* tetragonal Ba2 Nb1 O6 Ti1 (P4/mmm): DFT (r2SCAN) density of states within about 0.4 eV of the Fermi energy 0.208 states/eV per atom
* trigonal N1 Ta1 W1 (P3m1), neutral N vacancy (V_N), 27-atom cell: DFT (r2SCAN) density of states within about 0.4 eV of the Fermi energy 0.514 states/eV per atom
* trigonal In3 La3 Rh2 (P31m): hybrid DFT (HSE06) density of states within about 0.4 eV of the Fermi energy 0.595 states/eV per atom
* Cs2NbCl4I2 (I4/mmm): DFT (r2SCAN) density of states within about 0.4 eV of the Fermi energy 0.787 states/eV per atom
* tetragonal Pd5 Sc1 Te1 (P4/mmm), Te-site S (S_Te), 1 in 4: r2SCAN+rVV10+SOC density of states within about 0.4 eV of the Fermi energy 0.358 states/eV per atom
* Zr2VFe3 (R-3m), Sc substituting for Zr, 1 in 8: DFT (r2SCAN) (remark: doubtful) density of states within about 0.4 eV of the Fermi energy 0.753 states/eV per atom, spin polarization near EF 19.90 %, total spin magnetic moment of the cell 15.11 μB, maximum atom-resolved spin moment 2.454 μB
* cubic In3 Te4 (P-43m), In-site Sn (Sn_In), 1 in 12: hybrid DFT (HSE06) density of states within about 0.4 eV of the Fermi energy 0.365 states/eV per atom
* tetragonal Nb2 Sn1 Ti1 (P42/mmc), neutral Sn-on-Nb antisite (Sn_Nb), 32-atom cell: r2SCAN+SOC (remark: doubtful: the average over energy may be far from the value at the Fermi level itself, and can even change the other way) density of states within about 0.4 eV of the Fermi energy 0.988 states/eV per atom
* rhombohedral Ta2 W5 (R-3m), W-site Hf (Hf_W) (next to 4 Ta and 4 W), 1 in 20: HISS density of states within about 0.4 eV of the Fermi energy 0.405 states/eV per atom
* triclinic Pd7 Pt3 (P-1), Pd-site Cu (Cu_Pd) (site 1 of 4), 1 in 21: DFT (r2SCAN) density of states within about 0.4 eV of the Fermi energy 1.512 states/eV per atom
* SnGe (P-1), neutral Sn vacancy (site 2 of 3), 24-atom cell: DFT (r2SCAN) density of states within about 0.4 eV of the Fermi energy 0.115 states/eV per atom
* rock-salt TiN, Ti-site Ga (Ga_Ti), 1 in 16: LAK density of states within about 0.4 eV of the Fermi energy 0.373 states/eV per atom
* TaMnPd6 (P4/mmm), Nb substituting for Ta, 1 in 4: DFT (r2SCAN) density of states within about 0.4 eV of the Fermi energy 0.403 states/eV per atom, spin polarization near EF 11.26 %, total spin magnetic moment of the cell 18.58 μB, maximum atom-resolved spin moment 4.369 μB
* trigonal Ti2 W1 (P-3m1): TM density of states within about 0.4 eV of the Fermi energy 1.406 states/eV per atom
* monoclinic C1 Mo2 N3 Nb2 (P2/m): DFT (LDA) density of states within about 0.4 eV of the Fermi energy 0.288 states/eV per atom
* tetragonal Al2 Cu1 Rh3 (P4/mmm), Al-site Si (Si_Al), 1 in 8: DFT (PBEsol) density of states within about 0.4 eV of the Fermi energy 0.520 states/eV per atom
* orthorhombic C2 N4 Ti3 Zr3 (Pmm2), Zr-site Hf (Hf_Zr) (next to 6 N), 16.7% Hf: rMS-RPBEl density of states within about 0.4 eV of the Fermi energy 0.327 states/eV per atom
* RuCoNi2Al4 (P4/mmm), neutral Al-on-Co antisite, 32-atom cell: DFT (PBEsol) density of states within about 0.4 eV of the Fermi energy 0.410 states/eV per atom, spin polarization near EF -0.60 %, total spin magnetic moment of the cell 0.474 μB, maximum atom-resolved spin moment 0.130 μB
* triclinic As1 In4 Sb3 (P-1), As-site S (S_As), 1 in 4: DFT (PBEsol) density of states within about 0.4 eV of the Fermi energy 0.519 states/eV per atom
* tetragonal Ca1 P2 Pd4 (P42/mnm): DFT (r2SCAN) density of states within about 0.4 eV of the Fermi energy 0.496 states/eV per atom
* Ge3Si7C2 (Cm), neutral Si vacancy (site 4 of 7), 36-atom cell: MS0 density of states within about 0.4 eV of the Fermi energy 0.155 states/eV per atom
* tetragonal Au4 Ga1 La2 Si3 (P-4m2): r2SCAN+rVV10+SOC density of states within about 0.4 eV of the Fermi energy 0.342 states/eV per atom
* Ti3CoAl8 (P2/m): DFT (r2SCAN) density of states within about 0.4 eV of the Fermi energy 0.453 states/eV per atom
* tetragonal C1 N1 Nb1 Ti1 (P4mm), neutral Ti vacancy (V_Ti) (next to 5 C and 1 N), 32-atom cell: DFT (r2SCAN) density of states within about 0.4 eV of the Fermi energy 0.336 states/eV per atom
* tetragonal Au16 In9 Pd2 (I4mm), close pair: hybrid DFT (HSE06) density of states within about 0.4 eV of the Fermi energy 0.281 states/eV per atom
* Y8C2Se3S (C2/m): OFR2 density of states within about 0.4 eV of the Fermi energy 0.560 states/eV per atom
* V5S8 (C2/m), Sc substituting for V (site 1 of 3), 1 in 10: DFT (LDA) density of states within about 0.4 eV of the Fermi energy 0.641 states/eV per atom, spin polarization near EF 10.86 %, total spin magnetic moment of the cell 1.391 μB, maximum atom-resolved spin moment 1.417 μB
* tetragonal Al1 Ge1 Ir2 Mn2 Ti2 (P-4m2), neutral Ge vacancy (V_Ge), 32-atom cell: DFT (PBEsol) density of states within about 0.4 eV of the Fermi energy 0.659 states/eV per atom, spin polarization near EF -49.52 %, total spin magnetic moment of the cell 7.597 μB, maximum atom-resolved spin moment 2.098 μB
* monoclinic C3 N2 Zr6 (C2/m): DFT (r2SCAN) density of states within about 0.4 eV of the Fermi energy 0.298 states/eV per atom
* hexagonal Al1 Cu1 Mg14 (P-6m2), neutral Mg vacancy (V_Mg) (next to 2 Cu and 10 Mg), 48-atom cell: DFT (LDA) density of states within about 0.4 eV of the Fermi energy 0.320 states/eV per atom
* cubic Al2 La6 O1 (Fm-3m): DFT (PBEsol) density of states within about 0.4 eV of the Fermi energy 1.084 states/eV per atom
* hexagonal Cu1 Ga1 N2 Ti4 (P-6m2), neutral Ti vacancy (V_Ti) (site 1 of 2), 32-atom cell: hybrid DFT (HSE06) density of states within about 0.4 eV of the Fermi energy 0.358 states/eV per atom